According to r2SCAN+rVV10 with independent particles and HSE06's gap, at 589 nm, ordered MgTe0.75Se0.25 (space group P-4m2) has a birefringence Δn at 589 nm for a photon energy below the direct gap of 0.015 and a real part of the refractive index at 589 nm (provided the direct gap exceeds the photon energy) of 2.36. According to r2SCAN with independent particles and HSE06's gap, at 589 nm, wurtzite aluminum nitride has a birefringence Δn at 589 nm for a photon energy below the direct gap of 0.040 and a real part of the refractive index at 589 nm (provided the direct gap exceeds the photon energy) of 2.02. At the r2SCAN with independent particles and HSE06's gap, at 589 nm level, argutite (germanium dioxide) shows a birefringence Δn at 589 nm for a photon energy below the direct gap of 0.075 and a real part of the refractive index at 589 nm (provided the direct gap exceeds the photon energy) of 1.94. According to r2SCAN with independent particles and HSE06's gap, at 589 nm, beta-magnesium molybdate has a birefringence Δn at 589 nm for a photon energy below the direct gap of 0.034 and a real part of the refractive index at 589 nm (provided the direct gap exceeds the photon energy) of 1.95. According to r2SCAN with independent particles and HSE06's gap, at 589 nm, Y2Ge2O7 (yttrium pyrogermanate) (space group P4_32_12) has a birefringence Δn at 589 nm for a photon energy below the direct gap of 0.020 and a real part of the refractive index at 589 nm (provided the direct gap exceeds the photon energy) of 1.84. According to r2SCAN with independent particles and HSE06's gap, at 589 nm, Na5AsSe4Br2 (space group Amm2) has a birefringence Δn at 589 nm for a photon energy below the direct gap of 0.091 and a real part of the refractive index at 589 nm (provided the direct gap exceeds the photon energy) of 2.10.